Computed values

r2SCAN, with independent particles gives FeCo5Ga2 (I4/mmm) an imaginary refractive index k of the film at 248 nm of 1.93 and a thin-film refractive index (n) at λ = 248 nm of 1.73.
r2SCAN+rVV10 predicts that orthorhombic ScTe2 (Immm) has a heat of formation of -1.1 eV/atom.
r2SCAN meta-GGA predicts that the tetragonal MnFe8(210) surface (I4/mmm) has a surface formation energy of 2.5 J m⁻².
r2SCAN meta-GGA gives monoclinic Er2O2Te (C2/c) a bulk elastic modulus of 69 GPa.
r2SCAN+D4 gives rhombohedral Sc2GeI2 (R-3m) a crystallographic density Dx of 4.84 g/cm^3 and a formation energy with respect to competing phases of -42 meV per atom.
r2SCAN meta-GGA predicts that CsCl-type TiBe has a bulk elastic modulus of 130 GPa.
r2SCAN+U gives cubic Cs3MoF6 (Fm-3m) an atomic volume of 23 A^3/atom.
r2SCAN meta-GGA gives hexagonal WCo3 (P-6m2) a principal plasma energy ratio ħω_p,mid/ħω_p,max of 1, a fraction of incident solar radiation absorbed by a flat surface of 31 %, a visible light transmittance of a film 200 nm thick of 0.00 %, a localised surface plasmon Q factor (−ε1/ε2) for 555 nm light of 0.43, a R(555 nm) of 68 % and a reflectance contrast between polarisations at 555 nm of 7 points.
r2SCAN+rVV10 predicts that bismite (Bi2O3) has a net magnetization of 0.0 Bohr magnetons per atom.
HSE06 hybrid DFT gives Sn3Se3S (P21/m) a calculated smallest valence-to-conduction band separation at the same k-point of 1.45 eV.
r2SCAN meta-GGA predicts that Ca2InTaO6 (R3) has a bulk elastic modulus of 156 GPa.
r2SCAN meta-GGA gives tetragonal Sm4Ag3Zn (P4/mmm) a crystallographic density Dx of 8.33 g/cm^3, a formation energy with respect to competing phases of 0 meV per atom and a DOS at the Fermi level of 0.71 per eV per atom.